Computed values

HSE06 gives MoNbSi (P-62m, No. 189) a density of states within about 0.2 eV of the Fermi level of 0.275 states/eV per atom.
LDA gives GaSc (100) (Cmcm, No. 63) (11.9 Å thick) a density of states within about 0.2 eV of the Fermi level of 1.005 states/eV per atom.
r2SCAN predicts that Au4HfV (P4/mmm, No. 123) has a density of states within about 0.2 eV of the Fermi level of 0.466 states/eV per atom, a spin polarisation near the Fermi level of 34.75 % and a largest spin moment on one atom of 2.283 μB.
rev-vdW-DF2 gives Ir2PtTi3 (110) (P4/mmm, No. 123) (8.1 Å thick) a density of states within about 0.2 eV of the Fermi level of 1.076 states/eV per atom.
rMS-RPBEl gives AlMn2 (I4/mmm, No. 139) a density of states within about 0.2 eV of the Fermi level of 0.959 states/eV per atom and a mean Fermi velocity of 2.213 10⁵ m/s.
r2SCAN predicts that a (110) film of Ba4Mg5Y (approximately 12 Å thick, indexed in the ordered unit cell, with Ca on the outermost Ba sites) has a density of states within about 0.2 eV of the Fermi level of 0.992 states/eV per atom.
optB88-vdW gives MnNi5 (P-62m, No. 189) a density of states within about 0.2 eV of the Fermi level of 1.375 states/eV per atom, a spin polarisation near the Fermi level of -39.96 % and a largest spin moment on one atom of 3.028 μB.
r2SCAN predicts that Ge3Ni2Sc (101) (I4/mmm, No. 139) (7.7 Å thick) has a density of states within about 0.2 eV of the Fermi level of 0.609 states/eV per atom.